Calculated properties

Bi2WO6 (space group Aea2), -1.5% uniaxial strain along [010]; PBEsol; lowest zone-center optical phonon frequency (negative if imaginary) -40.67 cm^-1; mean clamped-ion dielectric constant 6.379; direction-averaged n(0) 2.526
trigonal Al₃In₃P₅Sb (space group P3m1, trigonal); r2SCAN; lowest zone-center optical phonon frequency (negative if imaginary) 30.61 cm^-1; directionally averaged lattice thermal conductivity κ_L at 300 K 14.32 W m⁻¹ K⁻¹; 300 K lattice thermal conductivity (LTC) transverse to the c axis 18.59 W m⁻¹ K⁻¹; mean phonon thermal conductivity κ_ph at 300 K, excluding phonon-isotope scattering 14.36 W m⁻¹ K⁻¹
monoclinic YSeO₃F (space group P2₁/m, monoclinic), -1.5% uniaxial deformation along [100]; r2SCAN; lowest zone-center optical phonon frequency (negative if imaginary) 49.42 cm^-1; mean clamped-ion dielectric constant 2.822; direction-averaged n(0) 1.680
rhombohedral Ga₃InPAs₃ (space group R3m, rhombohedral), +1% uniaxial deformation along [11̄00]; PBEsol; lowest zone-center optical phonon frequency (negative if imaginary) 40.53 cm^-1
HgScOSe (space group C2/m); PBEsol; lowest zone-center optical phonon frequency (negative if imaginary) 14.78 cm^-1; mean clamped-ion dielectric constant 10.14; direction-averaged n(0) 3.184
rhombohedral Zn₆CdS₇ (space group R3m, rhombohedral), shear strain of +1.8% between the [112̄0] and [0001] directions; HSE06; lowest zone-center optical phonon frequency (negative if imaginary) 32.38 cm^-1
cubic AcSCl (space group F4̄3m, cubic), (111) in-plane biaxial strain of -1%; PET-OMat-S (machine-learned potential); lowest zone-center optical phonon frequency (negative if imaginary) 142.6 cm^-1
trigonal MgGeSe₂ (space group P3̄m1, trigonal); r2SCAN; lowest zone-center optical phonon frequency (negative if imaginary) 50.45 cm^-1